DFT results

TiMoSi4 (space group Cccm) was studied in DFT-r2SCAN, where its average volume per atom equals 14 Å^3/atom.